compound; symmetry; case; theory; remark; substitution energy E_sub [eV]
LaCu7O12; Im-3; Zn substituting for Cu (6-fold site), 1 in 14; optPBE-vdW; doubtful: it includes the strain energy of another functional's geometry; -1.14
ScZr5Ru4; P4/mmm, no. 123; tantalum on the zirconium site (site 3 of 3), site fraction 1/20; PET-MAD-S 1.6 (machine-learned potential); -; 0.61
Ti2Pd3Ag; P4mm, no. 99; zinc on the silver site, site fraction 1/4; LDA; doubtful: it includes the strain energy of another functional's geometry; -0.67
PtPd3Ga4; R3; In substituting for Pd, 1 in 12; GGA-PBEsol; doubtful; 1.83
Na2CoSnO4; P2/m, no. 10; bismuth on the tin site, site fraction 1/4; GGA-PBEsol; -; 2.12
Sr2Cu3O5; Cmmm, no. 65; silver on the strontium site, site fraction 1/8; optB88-vdW; doubtful: it includes the strain energy of another functional's geometry; 6.85
NbV2; Fd-3m, no. 227; molybdenum on the niobium site, site fraction 1/8; HSE; doubtful: it includes the strain energy of another functional's geometry; -0.10
La5Rh2Ge; Fmmm, no. 69; tin on the germanium site, site fraction 1/4; r²SCAN; -; -0.05